trigonal In₂Te₃ (P3m1) by LDA (remark: doubtful: it includes the strain energy of another functional's geometry) => total energy with respect to the F-43m structure 169.5 meV/atom
hexagonal GaNiTa (P-62m) by LDA (remark: doubtful: it includes the strain energy of another functional's geometry) => total energy with respect to the F-43m structure 19.79 meV/atom
tetragonal ZnNiAs (P4/nmm) by RPA@r2SCAN => total energy with respect to the F-43m structure -16.58 meV/atom
hexagonal Co₅Zr (P6/mmm) by WC (remark: doubtful: it includes the strain energy of another functional's geometry) => total energy with respect to the F-43m structure 37.47 meV/atom